According to LAK ΔSCF on r2SCAN geometries, an O atom (neighbours Zn at 1.86 Å (which has 4 O), In at 2.06 Å (6 O), In at 2.09 Å (6 O)) in amorphous InGaZnO4 (cooled at 3 K/ps) (defect-free, quenched sample 1) (remark: not checked against measurements; a learned potential made the glass) has an O 1s core-level binding energy shift relative to the O average in the defect-free film of -0.57 eV.